Relaxed structures from a DFT study of the reaction Mg-O-H* + LaCp3 → Mg-O-La(C5H5)2* + CpH (next cycle's ligand exchange; following O-H* + MgCp2 → O-Mg(C5H5)* + CpH and then O-Mg(C5H5)* + H2O → O-Mg(OH)* + CpH; the grafted Mg is bonded to two O and one OH of the surface) on α-cristobalite SiO2(101) with 4.9 single silanols per nm²

They can include metastable forms, forms that only their symmetry keeps from distorting, and reference structures, such as a clean host or a free molecule. Many lattices were held, and may come from another functional. Learned potentials proposed many of the starting structures, and made any amorphous part.

A slab (15 C, 31 H, 1 La, 1 Mg, 65 O and 32 Si atoms), relaxed in r2SCAN+rVV10 with the first 40 atoms held:
145
Lattice="12.8567 0 0 -2.0524 12.6918 0 0 0 27.5" pbc="T T F"
H 7.08 2.814 6
H 3.353 5.987 6
H -0.375 9.16 6
H 8.755 12.333 6
H 1.73 0.184 6.474
H 10.859 3.357 6.474
H 7.132 6.53 6.474
H 3.405 9.703 6.474
O 5.86 1.102 7.332
O 2.133 4.275 7.332
O 11.262 7.448 7.332
O 7.535 10.621 7.332
Si 6.589 2.542 7.355
Si 2.862 5.715 7.355
Si -0.866 8.888 7.355
Si 8.264 12.061 7.355
Si 2.254 0.295 7.843
O 9.267 0.518 7.773
Si 11.383 3.467 7.843
O 5.539 3.691 7.773
Si 7.656 6.64 7.843
O 1.812 6.864 7.773
Si 3.929 9.813 7.843
O 10.941 10.037 7.773
O 0 2.816 7.898
O 9.129 5.989 7.898
O 5.402 9.162 7.898
O 1.675 12.335 7.898
Si 5.232 0.017 8.345
O 2.383 1.84 8.29
Si 1.505 3.19 8.345
O 11.512 5.013 8.29
Si 10.634 6.363 8.345
O 7.785 8.186 8.29
Si 6.907 9.536 8.345
O 4.058 11.358 8.29
O 7.806 2.577 8.414
O 4.078 5.75 8.414
O 0.351 8.923 8.414
O 9.481 12.096 8.414
Si 9.103 1.72 8.842
Si 5.385 4.897 8.846
O 10.408 2.672 8.869
O 6.682 5.855 8.865
Si 1.65 8.067 8.861
O 2.957 9.017 8.863
Si 10.78 11.234 8.854
O -0.779 12.198 8.864
O 5.286 0.657 9.826
O 10.636 7.019 9.812
O 6.921 10.19 9.82
O 1.49 3.773 9.864
O 8.857 1.13 10.324
O 5.239 4.322 10.349
O 10.589 10.625 10.337
O 1.466 7.512 10.368
O 1.702 11.659 11.145
Si 4.527 0.374 11.214
O 9.224 5.324 11.241
O 5.474 8.51 11.227
Si 0.872 3.561 11.348
Si 9.978 6.762 11.255
Si 6.257 9.925 11.259
O 0.014 2.185 11.374
O 3.575 1.62 11.575
O 8.93 7.942 11.603
O 5.211 11.113 11.611
O -0.087 4.807 11.725
Si 9.368 1.32 11.844
Si 5.701 4.555 11.88
Si 1.938 7.76 11.905
Si 11.09 10.817 11.87
O 10.814 0.644 12.026
O 3.402 7.105 12.149
O -0.302 10.213 12.112
O 9.523 2.878 12.23
O 7.164 3.937 12.209
O -1.68 12.392 12.223
O 5.795 6.116 12.27
O 11.157 6.813 12.348
O 2.083 9.314 12.283
O 5.658 0.366 12.422
Si 12.341 1.033 12.386
Si 8.738 4.281 12.388
Si 4.946 7.488 12.377
O 7.416 9.959 12.383
Si 1.229 10.703 12.418
O 2.055 3.511 12.46
Si 8.73 9.081 12.743
Si 4.997 12.241 12.74
O 8.283 0.581 12.802
Si 3.414 2.692 12.798
O 4.658 3.753 12.812
Si -0.383 5.99 12.802
O 10.022 10.046 12.822
O 0.893 6.982 12.87
O 5.166 8.188 13.836
O 1.493 11.48 13.761
O 12.422 1.55 13.925
O 9.009 4.924 13.855
H 6.234 2.327 14.128
O 3.464 1.943 14.211
H 9.933 4.952 14.157
O -0.846 5.413 14.245
H 6.08 8.197 14.161
O 8.347 8.39 14.168
H 4.638 10.608 14.227
O 4.673 11.575 14.2
Mg 4.556 0.269 14.379
H 8.8 7.577 14.417
H 0.27 1.175 14.461
H 1.01 3.244 14.583
O 6.179 1.577 14.741
H -0.198 4.977 14.827
H 6.566 4.618 14.919
H 2.352 5.558 14.876
C 1.256 3.716 15.52
H 6.513 1.921 15.59
C 1.983 4.927 15.678
C 6.212 4.518 15.938
H 4.76 6.188 16.104
H 2.922 11.876 16.205
H 0.247 12.229 16.262
La 3.778 2.929 16.514
C 5.282 5.363 16.571
H 7.511 2.896 16.775
C 0.952 3.217 16.8
C 2.38 12.622 16.789
C 3.017 0.01 16.921
C 6.677 3.582 16.897
H 0.392 2.315 17.011
C 2.1 5.176 17.06
H 2.572 6.038 17.508
C 1.492 4.11 17.756
C 5.015 0.622 17.881
C 5.172 4.955 17.924
H 6.074 0.699 18.092
C 2.741 0.753 18.078
C 6.031 3.858 18.122
H 1.759 0.981 18.468
C 3.973 1.133 18.672
H 4.555 5.417 18.683
H 1.41 4.018 18.833
H 6.193 3.336 19.056
H 4.088 1.696 19.591

A slab (15 C, 31 H, 1 La, 1 Mg, 65 O and 32 Si atoms), relaxed in r2SCAN+rVV10 with the first 40 atoms held:
145
Lattice="12.8567 0 0 -2.0524 12.6918 0 0 0 27.5" pbc="T T F"
H 7.08 2.814 6
H 3.353 5.987 6
H -0.375 9.16 6
H 8.755 12.333 6
H 1.73 0.184 6.474
H 10.859 3.357 6.474
H 7.132 6.53 6.474
H 3.405 9.703 6.474
O 5.86 1.102 7.332
O 2.133 4.275 7.332
O 11.262 7.448 7.332
O 7.535 10.621 7.332
Si 6.589 2.542 7.355
Si 2.862 5.715 7.355
Si -0.866 8.888 7.355
Si 8.264 12.061 7.355
Si 2.254 0.295 7.843
O 9.267 0.518 7.773
Si 11.383 3.467 7.843
O 5.539 3.691 7.773
Si 7.656 6.64 7.843
O 1.812 6.864 7.773
Si 3.929 9.813 7.843
O 10.941 10.037 7.773
O 0 2.816 7.898
O 9.129 5.989 7.898
O 5.402 9.162 7.898
O 1.675 12.335 7.898
Si 5.232 0.017 8.345
O 2.383 1.84 8.29
Si 1.505 3.19 8.345
O 11.512 5.013 8.29
Si 10.634 6.363 8.345
O 7.785 8.186 8.29
Si 6.907 9.536 8.345
O 4.058 11.358 8.29
O 7.806 2.577 8.414
O 4.078 5.75 8.414
O 0.351 8.923 8.414
O 9.481 12.096 8.414
Si 9.107 1.72 8.848
O 10.406 2.678 8.866
Si 5.381 4.894 8.852
O 6.68 5.853 8.865
Si 1.65 8.066 8.857
O 2.956 9.019 8.862
Si 10.78 11.233 8.851
O -0.779 12.197 8.863
O 5.3 0.654 9.827
O 1.471 3.804 9.848
O 10.636 7.029 9.808
O 6.903 10.189 9.822
O 8.92 1.13 10.342
O 10.579 10.613 10.326
O 5.218 4.322 10.355
O 1.468 7.494 10.356
Si 4.509 0.418 11.206
O 9.152 5.391 11.227
Si 9.943 6.808 11.239
O 1.674 11.708 11.155
O -0.043 2.23 11.326
Si 0.821 3.605 11.318
O 5.437 8.548 11.26
Si 6.229 9.959 11.263
O 3.554 1.678 11.501
O 8.92 8.016 11.563
O 5.204 11.174 11.596
O -0.136 4.856 11.694
Si 9.366 1.381 11.878
Si 5.651 4.552 11.898
Si 1.919 7.775 11.891
Si 11.073 10.852 11.854
O -0.323 10.244 12.113
O -1.699 12.437 12.142
O 10.802 0.733 12.204
O 9.499 2.954 12.206
O 7.126 3.962 12.212
O 3.374 7.12 12.177
O 2.069 9.337 12.219
O 5.748 6.122 12.27
O 5.621 0.42 12.439
Si 12.368 1.094 12.399
O 1.995 3.548 12.431
Si 8.686 4.338 12.372
O 11.102 6.838 12.356
Si 4.919 7.502 12.396
O 7.387 10 12.392
Si 1.214 10.716 12.404
Si 8.715 9.133 12.725
Si 4.974 12.299 12.726
O 8.235 0.669 12.808
Si 3.342 2.702 12.757
O 4.592 3.758 12.823
Si -0.417 6.033 12.781
O 9.997 10.108 12.818
O 0.85 7.03 12.852
O 8.985 4.987 13.84
O 1.504 11.435 13.771
O -0.212 1.609 13.917
O 5.157 8.179 13.864
O 3.255 1.87 14.12
H 9.919 5.025 14.108
H 6.085 8.241 14.14
O 8.349 8.407 14.14
H 0.702 1.493 14.214
O -0.847 5.457 14.238
H 4.611 10.686 14.245
O 4.672 11.649 14.194
H 3.013 5.29 14.285
Mg 4.52 0.262 14.362
H 8.822 7.597 14.361
H 0.98 3.598 14.813
H -0.147 5.156 14.842
H 6.302 1.937 15.067
C 2.632 5.034 15.265
O 5.589 1.451 15.494
C 1.528 4.184 15.54
H 8.147 3.759 15.706
H 1.447 11.778 16.105
H 6.282 5.523 16.244
H 1.159 0.338 16.366
La 3.73 2.679 16.413
C 7.466 3.725 16.548
C 3.115 5.517 16.495
H 3.923 6.226 16.618
C 6.505 4.634 16.823
C 1.237 12.555 16.837
C 1.322 4.172 16.939
C 2.023 0.481 17.004
H 7.342 1.662 17.197
H 0.542 3.631 17.455
C 2.314 4.976 17.532
C 7.468 2.672 17.606
C 4.112 0.255 17.915
C 5.82 4.242 18.057
H 3.09 12.65 18.064
C 2.068 1.245 18.186
H 8.425 2.661 18.151
C 6.353 3.082 18.511
H 5.038 4.818 18.54
H 1.253 1.813 18.61
H 2.411 5.187 18.59
C 3.363 1.118 18.743
H 6.079 2.555 19.416
H 3.703 1.578 19.662

A slab (15 C, 31 H, 1 La, 1 Mg, 65 O and 32 Si atoms), relaxed in r2SCAN+rVV10 with the first 40 atoms held:
145
Lattice="12.8567 0 0 -2.0524 12.6918 0 0 0 27.5" pbc="T T F"
H 7.08 2.814 6
H 3.353 5.987 6
H -0.375 9.16 6
H 8.755 12.333 6
H 1.73 0.184 6.474
H 10.859 3.357 6.474
H 7.132 6.53 6.474
H 3.405 9.703 6.474
O 5.86 1.102 7.332
O 2.133 4.275 7.332
O 11.262 7.448 7.332
O 7.535 10.621 7.332
Si 6.589 2.542 7.355
Si 2.862 5.715 7.355
Si -0.866 8.888 7.355
Si 8.264 12.061 7.355
Si 2.254 0.295 7.843
O 9.267 0.518 7.773
Si 11.383 3.467 7.843
O 5.539 3.691 7.773
Si 7.656 6.64 7.843
O 1.812 6.864 7.773
Si 3.929 9.813 7.843
O 10.941 10.037 7.773
O 0 2.816 7.898
O 9.129 5.989 7.898
O 5.402 9.162 7.898
O 1.675 12.335 7.898
Si 5.232 0.017 8.345
O 2.383 1.84 8.29
Si 1.505 3.19 8.345
O 11.512 5.013 8.29
Si 10.634 6.363 8.345
O 7.785 8.186 8.29
Si 6.907 9.536 8.345
O 4.058 11.358 8.29
O 7.806 2.577 8.414
O 4.078 5.75 8.414
O 0.351 8.923 8.414
O 9.481 12.096 8.414
Si 9.101 1.719 8.841
Si 5.385 4.897 8.846
O 10.407 2.67 8.868
O 6.681 5.856 8.864
Si 1.65 8.067 8.86
O 2.957 9.017 8.861
Si 10.781 11.234 8.856
O -0.779 12.198 8.863
O 5.29 0.659 9.823
O 10.637 7.018 9.813
O 6.913 10.192 9.821
O 1.495 3.774 9.861
O 8.844 1.122 10.317
O 5.248 4.32 10.349
O 10.594 10.634 10.342
O 1.465 7.511 10.366
Si 4.526 0.389 11.21
O 9.215 5.33 11.235
O 5.47 8.519 11.235
O 1.704 11.672 11.151
Si 0.873 3.566 11.344
Si 9.979 6.763 11.257
Si 6.257 9.93 11.265
O 0.005 2.195 11.364
O 3.576 1.64 11.554
O 8.937 7.948 11.605
O 5.215 11.12 11.628
O -0.083 4.818 11.707
Si 9.369 1.319 11.829
Si 5.704 4.559 11.881
Si 1.937 7.763 11.902
Si 11.094 10.828 11.876
O 10.813 0.635 11.994
O 3.401 7.105 12.143
O -0.296 10.231 12.122
O 9.531 2.879 12.202
O 7.167 3.938 12.218
O -1.686 12.402 12.241
O 5.8 6.123 12.262
O 2.085 9.319 12.271
O 5.661 0.391 12.413
Si 12.332 1.044 12.374
Si 8.745 4.278 12.38
O 11.154 6.804 12.355
Si 4.943 7.489 12.379
O 7.422 9.963 12.382
Si 1.239 10.711 12.424
O 2.05 3.513 12.459
Si 8.735 9.085 12.745
Si 4.994 12.263 12.738
O 8.287 0.595 12.804
Si 3.413 2.696 12.79
O 4.652 3.767 12.812
Si -0.377 5.988 12.798
O 10.027 10.052 12.825
O 0.89 6.99 12.866
O 9.035 4.904 13.85
O 5.153 8.18 13.843
O 1.522 11.478 13.769
O 12.4 1.6 13.9
H 6.268 2.396 14.12
H 9.961 4.929 14.146
O 3.481 1.94 14.196
O -0.82 5.39 14.238
H 6.058 8.166 14.191
O 8.353 8.401 14.172
O 4.654 11.632 14.213
H 4.609 10.666 14.265
Mg 4.577 0.279 14.384
H 8.824 7.608 14.449
H 0.074 1.094 14.521
H 1.051 3.163 14.644
O 6.166 1.658 14.742
H 2.349 5.525 14.746
H 6.62 4.746 14.788
H -0.159 4.96 14.81
H 6.639 1.926 15.547
C 1.328 3.696 15.54
C 2.03 4.932 15.596
C 6.287 4.662 15.814
H 4.787 6.291 15.967
H 2.844 11.87 16.201
C 5.342 5.494 16.444
La 3.918 3.023 16.451
H 0.232 12.406 16.539
H 7.643 3.093 16.657
C 6.8 3.768 16.786
C 2.43 12.686 16.797
C 1.099 3.264 16.858
C 2.204 5.261 16.956
C 3.101 0.165 17.089
H 0.583 2.357 17.146
H 2.677 6.157 17.331
C 1.659 4.222 17.737
C 5.229 0.698 17.777
C 5.269 5.115 17.808
H 6.308 0.717 17.863
C 6.169 4.052 18.016
C 3.005 0.971 18.234
H 4.65 5.573 18.567
H 2.09 1.276 18.721
C 4.318 1.299 18.66
H 1.632 4.188 18.819
H 6.368 3.559 18.958
H 4.57 1.892 19.53
